DFT results

[r2SCAN+rVV10] non-crystalline In-Hf-Ga-O (cation ratio In:Hf:Ga = 75:20:5) (remark: a learned potential made the glass): Cahill-Pohl minimum thermal conductivity at 300 K = 0.89 W m-1 K-1, κ_min (Cahill-Pohl, high-T limit) = 0.98 W m-1 K-1, longitudinal acoustic (LA) sound velocity v_LA = 4.87 km/s, transverse sound velocity v_t = 2.47 km/s